At the LDA level, CdZn5Se4Te2 (space group P31m) (+0.8% biaxial strain in the (0001) plane) shows an electron band mass of 0.08 m₀.